Computed values

r²SCAN on HSE06 geometries predicts that a Cd-on-Hf substitution (Cd_{Hf}) in monoclinic HfO2 in P21/c (charge -1, spin 1/2, about C1 symmetry, nucleus: O with 2 Hf at 1.98 to 2.04 Å and 1 Cd at 2.15 Å, 2.76 Å from the atom with the most spin) (remark: this charge is never the stable one) has a nuclear quadrupole coupling constant of ¹⁷O of -1.62 MHz and a local spin population from Voronoi analysis of 0.049 electrons. r²SCAN molecular dynamics gives the recoil ejection of O from the surface of Ru(0001), with a quarter layer of O in hcp hollows (2×2) (kick along the outward normal to the O atom, which has 3 O-Ru bonds to the surface and is outermost, 1.01 nm² cell at 0 K) (remark: this method missed its lab check on differences between elements' cohesive energies; from the kinematics of one elastic head-on hit from behind, so not a sputtering threshold) a lowest helium-ion bombardment energy capable of producing the threshold recoil of 9.58 eV, a lowest neon-ion bombardment energy capable of producing the threshold recoil of 6.21 eV, a lowest argon-ion bombardment energy capable of producing the threshold recoil of 7.51 eV, a lowest krypton-ion bombardment energy capable of producing the threshold recoil of 11.4 eV, a lowest xenon-ion bombardment energy capable of producing the threshold recoil of 15.8 eV and an electron energy at which the maximum energy transfer T_max equals the threshold recoil energy of 42.9 keV. r²SCAN on HSE06 geometries predicts that a Mo-on-Ti substitution (Mo_{Ti}) in rutile (TiO2) (charge -1, spin 3/2, about D2h symmetry, nucleus: O with 2 Ti at 1.90 to 1.92 Å and 1 Mo at 2.06 Å, 2.06 Å from the atom with the most spin, mean of 4 alike) (remark: in a test radical the isotropic part was over 25% off the all-electron value) has an isotropic hyperfine parameter a for ¹⁷O of 0.14 MHz and an A_dip(¹⁷O) (A∥ = A_iso + 2A_dip) of 0.98 MHz. RPBE//rev-vdW-DF2 gives CH2CCHCCH adsorbed on Al/Cu-terminated η2-CuAl(001) (axes b < c < a) (remark: the same calculation in rev-vdW-DF2 missed its lab check) an adsorption energy E_ads (negative = bound) of -1.89 eV and a reaction energy of formation from gaseous CH4 and gaseous H2 of 7.75 eV. DFT-HSE06 gives an H interstitial defect near the SiO2–GaN(1-100) interface (0.1 Å into the amorphous SiO2 from interface 1, bonded to 1 N at charge +1, bonded to 1 N at charge -1) (remark: one site in one model; the H stays a proton, with its electrons on the stack's own atoms; its depth differs with its charge; this method missed its lab check) a thermodynamic charge transition level ε(+1/0) referenced to the GaN valence band maximum of 2.90 eV, an E_C − E_t (+1/0, GaN) of 0.31 eV, a (+1/0) charge transition level above the a-SiO2 VBM of 3.80 eV and a (+1/0) charge transition level below the CBM of amorphous SiO2 of 3.67 eV. LAK ΔSCF on r²SCAN geometries predicts that a Zn atom (neighbours O at 1.84, 1.85 and 1.98 Å; nearest metal In at 3.07 Å; 3.83 Å from the defect) at an O vacancy (charge +2; the missing O was bonded to 1 In and 2 Ga; nearest metals Ga at 2.1 Å, In at 2.1 Å, Ga at 2.6 Å, Ga at 3.0 Å and In at 3.5 Å) in amorphous oxide with a metal composition of In:Ga:Zn = 1:4:1 (remark: not checked against measurements; a learned potential made the glass; without the cell's charged background, about 0.2 eV higher per unit of positive charge) has a zinc 2p core-level binding energy minus its mean value in the film without defects of 0.68 eV. DFT-r2SCAN gives a Cd-on-Zr substitution (Cd_{Zr}) in baddeleyite (ZrO2) (net spin 0 μB at charge 0 and 1 μB at charge -1) (remark: one charge is never the lowest (negative U); one vibration describes it poorly; from an extrapolated curve; such values missed their lab check) a Huang–Rhys S of the final charge state 0 after a vertical transition at the geometry of charge state -1 of 43 and a Huang–Rhys S of the final charge state -1 after a vertical transition at the geometry of charge state 0 of 150. rev-vdW-DF2//r²SCAN+rVV10 predicts that the reaction OH* + MeOH → OMe* + H2O (surface group's replacement) on hydroxylated rutile SnO2(110), with 4.7 terminal OH and 4.7 bridging OH per nm² (1.29 nm² cell) (remark: not checked against measurements; sensitive to the slab's thickness) has an E_ads of the unreacted molecule (negative = bound) of -0.65 eV and a reaction energy with both reactants and products at infinite separation of -0.01 eV.